InGaSe2 (space group P1); r2SCAN+rVV10 (remark: doubtful: it includes the strain energy of another functional's geometry); energy of mixing from InSe and GaSe in the C2/m structure 15.76 meV/atom